Compound  Case  Functional  Remark  Result
otherwise H-covered Si(110)  reaction I* + H* → HI(g) (recombinative desorption) at two bonded surface atoms (Si-I and Si-H), 1.25 nm² cell  transition-state theory on rev-vdW-DF2//r2SCAN+rVV10  r2SCAN+rVV10 missed its lab check on barriers; the products lie above the transition state  log₁₀ of the first-order rate constant for barrier crossing at 400 °C, in s⁻¹ -5.6; log₁₀ of the first-order rate constant for barrier crossing at 600 °C, in s⁻¹ -1.0; log₁₀ of the first-order rate constant for barrier crossing at 800 °C, in s⁻¹ 1.9; log₁₀ of the first-order rate constant for barrier crossing at 1000 °C, in s⁻¹ 3.9
α-cristobalite SiO2(101) with 4.9 single silanols per nm²  reaction O-Mo(NtBu)2(NMe2)* + H2O → O-Mo(NtBu)2(OH)* + HNMe2 (co-reactant's ligand exchange; following O-H* + Mo(NtBu)2(NMe2)2 → O-Mo(NtBu)2(NMe2)* + HNMe2; the grafted Mo is bonded to one O of the surface), 1.63 nm² cell  transition-state theory on ωB97M-V//r2SCAN+rVV10  r2SCAN+rVV10 missed its lab check on barriers; the products lie above the transition state  lg(k/s⁻¹), adsorbed state → TS, at 300 °C 7.7; lg(k/s⁻¹), adsorbed state → TS, at 400 °C 8.3
otherwise clean Si(001)-2×1, with its top layer of Ge  reaction SiHCl2* → SiCl2* + H* (decomposition of an adsorbed fragment; the group's H moves to a surface Ge atom that is two bonds from its site, and its Si atom bonds to a surface Ge atom that is three or more bonds from its site) at the two atoms of one dimer (Ge-SiHCl2 and Ge-H), 2.36 nm² cell  transition-state theory on r2SCAN+rVV10  this method missed its lab check on barriers; a bare dimer is flat rather than buckled in some state; a lower path may exist; a spin crossing wasn't calculated; its electronic state is in doubt  log₁₀ of the first-order rate constant for barrier crossing at 400 °C, in s⁻¹ 0.7; log₁₀ of the first-order rate constant for barrier crossing at 600 °C, in s⁻¹ 3.5; log₁₀ of the first-order rate constant for barrier crossing at 800 °C, in s⁻¹ 5.2; log₁₀ of the first-order rate constant for barrier crossing at 1000 °C, in s⁻¹ 6.4